Computed values

According to r2SCAN, the (11-20) face of dicalcium nitride (Ca2N) in R-3m (film 5.4 angstroms in thickness) (remark: doubtful: it includes the strain energy of another functional's geometry) has a surface energy of 1.00 J/m2.

At the revPBE level, the (110) face of AlMn2Zn in P4/mmm (film 3.8 angstroms in thickness) (remark: doubtful: it includes the strain energy of another functional's geometry) shows a surface energy of 1.76 J/m2.

At the LDA level, the (100) face of rutile-type silica (film 18.9 angstroms in thickness) (remark: doubtful: it includes the strain energy of another functional's geometry) shows a surface energy of 1.62 J/m2. Measurements on SiO2 (phase not stated) find a mean surface energy of 0.307 J/m² (silica).

According to PBEsol, the (110) face of Ru2TaTi in Fm-3m (film 8.8 angstroms in thickness) has a surface energy of 2.46 J/m2.

According to PBE, the (0001) face of indium (In) in R-3m (film 5.7 angstroms in thickness) has a surface energy of 0.32 J/m2. When In (I4/mmm) is measured, the mean surface energy is 0.63 J/m² (generally measured just below melting point).

At the PBE level, the (010) face of MnP-type chromium phosphide (film 4.5 angstroms in thickness) (remark: doubtful: it includes the strain energy of another functional's geometry) shows a surface energy of 2.06 J/m2.

According to LDA, the (110) surface of chalcopyrite CuGaSe2 in I-42d (3.9 Å film) has a surface energy of 0.47 J/m2.

According to revTPSS, the (100) surface of MgTa2O6 in P42/mnm (9.5 Å film) (remark: doubtful: it includes the strain energy of another functional's geometry) has a surface energy of 1.14 J/m2.

At the LDA level, the (100) face of ordered Ga0.5Al0.5P in P-4m2 (film 13.4 angstroms in thickness) shows a surface energy of 1.05 J/m2.

At the LDA level, the (110) face of tetragonal chromium monoboride (film 5.1 angstroms in thickness) (remark: doubtful: it includes the strain energy of another functional's geometry) shows a surface energy of 3.61 J/m2.

According to PBEsol, the (001) surface of rock-salt ZnO in Fm-3m (8.5 Å film) has a surface energy of 0.75 J/m2.

At the PET-OMat-S (machine-learned potential) level, the (100) surface of rutile VO2 in P42/mnm (11.5 Å film) shows a surface energy of 1.02 J/m2.

At the vdW-DF-cx level, the (10-11) face of titanium dioxide (TiO2) in P3221 (film 3.9 angstroms in thickness) (remark: doubtful: it includes the strain energy of another functional's geometry) shows a surface energy of 0.58 J/m2. In the lab, TiO2 (rutile, P42/mnm) shows a mean surface energy of 2.2 J/m² (surface enthalpy).

According to PBEsol, the (010) face of orthorhombic palladium disulfide (film 8.4 angstroms in thickness) has a surface energy of 0.64 J/m2.

At the r2SCAN level, the (100) face of CoNiSi2 in P21 (film 8.8 angstroms in thickness) shows a surface energy of 2.09 J/m2.

According to LDA, the (010) face of ordered Hf0.5Ti0.5Si in Pmc21 (film 15.4 angstroms in thickness) (remark: doubtful: it includes the strain energy of another functional's geometry) has a surface energy of 2.90 J/m2.

According to PBE, the (010) face of KSb in P21/c (film 7.1 angstroms in thickness) has a surface energy of 0.29 J/m2.

According to LDA, the (11-20) face of CuPt-ordered In0.5Ga0.5P (film 4.1 angstroms in thickness) (remark: doubtful: it includes the strain energy of another functional's geometry) has a surface energy of 0.67 J/m2.

According to PBE, the (010) face of PtSiZr in Pnma (film 7.8 angstroms in thickness) has a surface energy of 2.25 J/m2.

According to PET-OMat-S (machine-learned potential), the (110) face of AlCu in P4/mmm (film 3.9 angstroms in thickness) has a surface energy of 1.19 J/m2.

At the r2SCAN level, the (010) surface of SnGeN2 in Ima2 (11.5 Å film) (remark: doubtful: it includes the strain energy of another functional's geometry) shows a surface energy of 1.21 J/m2.

At the MACE-MPA-0 (machine-learned potential) level, the (10-10) face of IrMn3 in P63/mmc (film 13.4 angstroms in thickness) shows a surface energy of 2.58 J/m2.

According to PET-OMat-S (machine-learned potential), the (100) face of MnP-type platinum monogermanide (film 8.7 angstroms in thickness) has a surface energy of 1.14 J/m2.

According to PBEsol, the (0001) face of Ga3Pt2 in P-3m1 (film 5.2 angstroms in thickness) has a surface energy of 1.15 J/m2.

At the PET-OMAD-S (machine-learned potential) level, the (100) surface of W2Mo5 in C2/m (9.4 Å film) shows a surface energy of 3.52 J/m2.

According to PBE, the (0001) face of C2Zr3 in R-3c (film 5.4 angstroms in thickness) (remark: doubtful: it includes the strain energy of another functional's geometry) has a surface energy of 2.58 J/m2.

According to PBE, the (110) face of ordered Ba0.5Sr0.5O in P4/mmm (film 10.9 angstroms in thickness) has a surface energy of 0.33 J/m2.

At the PET-OMat-S+D3(BJ) (machine-learned potential) level, the (11-20) face of CuPt-ordered Ga0.5Al0.5As in R3m (film 4.0 angstroms in thickness) shows a surface energy of 0.75 J/m2.

At the PBE+D3(BJ) level, the (110) face of B1 cesium iodide (film 5.4 angstroms in thickness) (remark: doubtful: it includes the strain energy of another functional's geometry) shows a surface energy of 0.19 J/m2.

According to rSCAN, the (110) face of galena (lead sulfide) in Fm-3m (film 10.6 angstroms in thickness) (remark: doubtful: it includes the strain energy of another functional's geometry) has a surface energy of 0.56 J/m2.

According to MEAM (force field), the (001) face of Co2Fe2Mn in C2/m (film 4.5 angstroms in thickness) has a surface energy of 2.15 J/m2.

According to r2SCAN, the (010) face of ordered Zr0.5Ti0.5Si2 in Pmmn (film 3.6 angstroms in thickness) (remark: doubtful: it includes the strain energy of another functional's geometry) has a surface energy of 1.60 J/m2.